First-principles data

When Zr2TiVSi4 (Pmm2) is calculated with PET-OMat-S (machine-learned potential), the mean atomic volume is 16.3 A^3/atom.
When ordered Sn0.75Ge0.25O2 (Immm, orthorhombic) (+1.5% [010] uniaxial strain) is calculated with DFT-PBE, the E(ε) − E(0) is 2.154 meV atom⁻¹ and the uniaxial stress (+ tensile, − compressive) is 4.083 GPa.
We ran PBE+U on Sr4Cr2InO9 (Fmm2, orthorhombic) and found that its ΔH_f is -2.66 eV atom⁻¹.
When PdNiSi2 (Pmm2, orthorhombic) is calculated with DFT-PBEsol, the density of states N(E) averaged over approximately E_F ± 0.4 eV is 0.280 states/eV per atom.
We ran DFT-PBEsol on Hf2TiNbN4 (Pmmm, orthorhombic) and found that its mean atomic volume is 10.7 A^3/atom.
When CdMgZn2Se4 (P-42m) (+0.8% biaxial strain in the (110) plane) is calculated with HSE06@PBE, the theoretical electronic band gap is 2.01 eV.
We ran DFT-PBE on CaHfMoO6 (P312) and found that its hole effective mass (harmonic mean over directions) is 4.453 m_0.
We ran DFT-PBEsol on Ag2NbOsO6 (R-3, rhombohedral) and found that its density of states N(E) averaged over approximately E_F ± 0.2 eV is 0.411 states/eV per atom.
When Co2NiSi6 (Immm, orthorhombic) is calculated with DFT-PBE, the density of states N(E) averaged over approximately E_F ± 0.2 eV is 0.208 states/eV per atom.
When a two-dimensional (2D) nanosheet of ZrSeS is calculated with DFT (r2SCAN), the ionization energy is 6.29 eV.
Experiment gives unstrained La2Ti2O7 (P21) a density of 5.6 g/cm³. We ran DFT-PBEsol on La2Ti2O7 (Cmc21, orthorhombic) ((010) in-plane biaxial strain of -1.5%) and found that its lattice constant a is 3.834 angstrom, its cell parameter along the b axis is 25.73 angstrom, its lattice parameter c is 5.446 angstrom, its theoretical density is 6.004 g/cm3, its mean nearest-neighbour distance is 1.962 angstrom and its shortest La–neighbor distance in the first coordination shell is 2.373 angstrom.
We ran PBE+rVV10L on MoFeB8 (C2/m, monoclinic) and found that its density of states N(E) averaged over approximately E_F ± 0.2 eV is 0.103 states/eV per atom.
We ran DFT-PBEsol on ordered Sn0.5Ge0.5 (P63mc, hexagonal) and found that its ΔH_f is 0.05 eV atom⁻¹.
When ordered Hf0.25Ti0.75Si (Pmmm, orthorhombic) ((001) in-plane biaxial strain of +4.5%) is calculated with SevenNet-l3i5 (machine-learned potential), the mean atomic volume is 16.0 A^3/atom.
Experimentally, unstrained PtS2 (P-3m1) has a band gap of 0.95 eV. We ran GW (G0W0 from PBE) on PtS2 (P63mc) (on the lattice of SnS2) and found that its theoretical electronic band gap is 1.80 eV.
When PbCd2SSe2 (P-3m1, trigonal) (under biaxial strain of +3.6% in the (0001) plane, other dimensions fixed) is calculated with PET-MAD-S 1.6 (machine-learned potential), the E(ε) − E(0) is 25.23 meV atom⁻¹ and the direction-averaged in-plane stress σ_ip (positive for tension) is 4.327 GPa.
We ran GW (G0W0 from PBE) on ordered CdSe0.5S0.5 (P-4m2, tetragonal) and found that its theoretical electronic band gap is 1.44 eV.
We ran DFT-PBEsol on Ga3Al4P2As5 (Cm, monoclinic) ((010) in-plane biaxial strain of -2%) and found that its largest As–ligand distance in the first coordination shell is 2.436 angstrom and its relative change in the (010) interplanar spacing is 1.318 %.
We ran WC on full-Heusler Fe2CoGa (Fm-3m, cubic) and found that its theoretical electronic band gap is 0.00 eV.
When cotunnite (PbCl2) is calculated with DFT-PBE, the hole effective mass (harmonic mean over directions) is 2.839 m_0.
We ran DFT (r2SCAN) on HfWO5 (Pmn21, orthorhombic) and found that its theoretical electronic band gap is 1.01 eV.
When K2SnBr6 (P21/c, monoclinic) ((001) in-plane biaxial strain of -0.5%) is calculated with vdW-DF-C09, the electron effective mass is 0.62 m_0.
When Mg2CdO3 (C2/m, monoclinic) ((100) in-plane biaxial strain of -0.75%) is calculated with DFT (LDA), the E(ε) − E(0) is 1.246 meV atom⁻¹ and the direction-averaged in-plane stress σ_ip (positive for tension) is -2.586 GPa.
We ran DFT-PBEsol on a sheet of CrMoO6 (+1% biaxial strain in its plane) and found that its hole effective mass (harmonic mean over directions) is 1.276 m_0, its E(ε) − E(0) is 0.406 meV atom⁻¹ and its mean in-plane 2D stress (positive = tensile) is 0.825 N/m.